GAM gives rhombohedral Li2MnO6Te (R3, #146) (spins up-up-down) a net moment of 0.10 μB per atom.
r2SCAN predicts that orthorhombic La4PTe3 (Cmmm, #65) has a volume of 32.7 Å³ per atom.
SG4 predicts that tetragonal O6Sc2Sr3 (I4/mmm, #139) has a hole mass (harmonic mean over directions) of 1.263 m_e.
rVV10 gives orthorhombic C2N2S2Se (Pnma, #62) (+3.6% biaxial strain in the (001) plane) a calculated band gap of 1.79 eV.
PBEsol gives CO2 (P6322) a calculated smallest direct gap of 5.794 eV.
EAM (force field) predicts that orthorhombic FeMgPd6 (Cmmm, #65) has a shear modulus (Hill average) of 35.70 GPa, a Young's modulus (Hill average) of 99.67 GPa, a highest zone-centre vibration of the computed cell of 364.4 cm⁻¹, an energy relative to the I4mm order of 8.421 meV/atom, a Poisson's ratio (Hill average) of 0.396 and a longitudinal speed of sound in a polycrystal of 4.575 km/s.
TM gives Sb4TeSe3I4 (P3m1) a mean electron mass of 1.34 electron masses.
MS-B86bl predicts that tetragonal Ca2Co4Si3Ta (P-4m2, #115) (on the lattice of Ca2TaIr4Si3) has a density of states within about 0.2 eV of the Fermi level of 0.714 states/eV per atom.
r2SCAN gives orthorhombic GaIn5P4Sb2 (Pmm2, #25) a volume of 27.6 Å³ per atom.
PBEsol predicts that monoclinic HgS2TeZn2 (Cm, #8) has a mean electron mass of 0.07 electron masses.
HSE06@PBE predicts that trigonal ordered GaTe0.375Se0.625 (P3m1, #156) has a calculated band gap of 1.08 eV.
MN15 predicts that InSeO3F (P-1) (on the lattice of ScSeO3F) has a calculated band gap of 6.47 eV.
HSE06 gives tetragonal Cs4CuKO2Se (P4/mmm, #123) (remark: doubtful) a hole mass (harmonic mean over directions) of 1.868 m_e.
WC predicts that monoclinic Bi4Hf2Ta3 (Cm, #8) (on the lattice of Hf2Ta3Sb4) has a density of states within about 0.2 eV of the Fermi level of 0.592 states/eV per atom.
PBEsol gives cubic CdMoO6Sr2 (Fm-3m, #225) a shear modulus (Hill average) of 33.91 GPa, a Young's modulus (Hill average) of 93.96 GPa, an elastic constant C11 of 237.6 GPa, an elastic constant C12 of 86.14 GPa and an elastic constant C44 of 18.45 GPa.
vdW-DF3-opt1 predicts that tetragonal Cl4OTe (I4/m, #87) has a shear modulus (Hill average) of 14.72 GPa, a Young's modulus (Hill average) of 37.06 GPa and a Poisson's ratio (Hill average) of 0.259.